Calculated properties

crystal & symmetry & system & theory & remark & formation energy from the elements [eV per atom] \\
\hline
monoclinic InPd$_{2}$SnBi & C2/m & - & hybrid DFT (HSE06) & - & -0.5 \\
tetragonal Y$_{2}$Zn$_{2}$In & P4/mbm & - & DFT (r2SCAN) & - & -0.5 \\
tetragonal TiAuIn$_{2}$ & P4/mmm & - & SCAN+rVV10 & - & -0.4 \\
HfTiSnS6 & R-3 & R-3 order with 0% unlike pairs & MACE-MPA-0+D3(BJ) (machine-learned potential) & doubtful: it relaxed to a cell whose proportions differ from the given one's by over 8% & -1.2 \\
tetragonal Ca$_{2}$LaInSi & I4mm & - & SCAN & doubtful: it includes the strain energy of another functional's geometry & -0.4 \\
Lu2SbO2 & I4/mmm & - & MS-B86bl & - & -2.6 \\
tetragonal CaPt$_{2}$GaPb & P4/nmm & - & SOGGA & - & -0.5 \\
Mo3P2 & P4/mbm & - & DFT (PBEsol) & - & -0.4 \\
hexagonal Mg$_{7}$In & P$\bar{6}$m2 & - & PBEsol+D3 & doubtful: it includes the strain energy of another functional's geometry & -0.1 \\
tetragonal ZrFe$_{2}$In & P4/mmm & - & DFT-LDA & - & -0.1 \\
orthorhombic In$_{4}$GaPAs$_{4}$ & Imm2 & - & PBEsol+D3(BJ) & doubtful: it includes the strain energy of another functional's geometry & -0.1 \\
hexagonal ScCdGa & P$\bar{6}$m2 & - & DFT-LDA & - & -0.5 \\
Mg2Zn4Se5Te & Cm & - & PET-OMAD-S (machine-learned potential) & - & -0.8 \\
orthorhombic Hf$_{3}$Pt$_{5}$ & Pbam & - & BLYP & - & -1.1 \\
hexagonal SrCaPt$_{6}$Al$_{4}$ & P6/mmm & - & PBEsol+SOC & doubtful: it includes the strain energy of another functional's geometry & -1.0 \\
tetragonal Ni$_{4}$Cu$_{5}$ & I4/mmm & - & MACE-MPA-0 (machine-learned potential) & - & 0.0 \\
orthorhombic Cd$_{2}$SnCuO$_{4}$ & Imm2 & - & DFT (r2SCAN) & - & -0.9 \\
tetragonal SrCdTi$_{2}$N$_{4}$ & P4mm & - & DFT (PBEsol) & - & -1.1 \\
orthorhombic Mn$_{5}$Pt & Pmmm & - & DFT (PBEsol) & - & 0.0 \\
orthorhombic BaPbNCl & Pmm2 & - & DFT-LDA & doubtful: it includes the strain energy of another functional's geometry & -0.7 \\
rhombohedral Sc$_{6}$TaO$_{12}$ & R$\bar{3}$ & - & DFT (PBEsol) & - & -3.4 \\
orthorhombic Sc$_{8}$SnGe$_{3}$N$_{2}$ & Amm2 & - & DFT (r2SCAN) & - & -1.2 \\
tetragonal V$_{5}$MoC$_{4}$ & P4/m & - & BLYP & doubtful: it includes the strain energy of another functional's geometry & -0.3 \\
tetragonal HfTiN & P4/nmm & - & DFT (PBEsol) & - & -1.3 \\
rhombohedral Ga$_{3}$AlN$_{3}$P & R3m & - & DFT (PBEsol) & - & -0.5 \\
rhombohedral Pt$_{4}$B & R$\bar{3}$m & - & DFT (r2SCAN) & - & -0.2 \\
trigonal NaLi$_{2}$LaP$_{2}$ & P$\bar{3}$m1 & - & BLYP & doubtful: it includes the strain energy of another functional's geometry & -1.0 \\
Zr3NbAl2C2 & P3m1 & - & DFT (r2SCAN) & - & -0.7 \\
cubic LiMnAu$_{2}$ & Fm$\bar{3}$m & - & WC & - & -0.2 \\
orthorhombic SrMgSn$_{2}$Se$_{4}$ & Imma & ordered Imma structure with 62% unlike-atom pairs & DFT (r2SCAN) & - & -1.1 \\
trigonal TlZnSbBr$_{6}$ & P312 & - & DFT-LDA & doubtful: it includes the strain energy of another functional's geometry & -1.0 \\
hexagonal Zr$_{4}$SnC$_{2}$Sb & P$\bar{6}$m2 & - & DFT (PBEsol) & - & -0.9 \\